1. Ca16Mg7MoBi16 [P1]: r²SCAN+rVV10 E_f -0.8 eV/atom
2. Pt4Cu3 [R3]: r²SCAN+rVV10 E_f -0.1 eV/atom